formula & space group & functional & remark & result \\
\hline
BeZn3S4 & P-4m2, tetragonal & PBEsol & - & formation energy -0.9 eV/atom \\
Ba2PI & R-3m, rhombohedral & AM05 & without LO-TO splitting & highest zone-center phonon frequency 204 cm-1 \\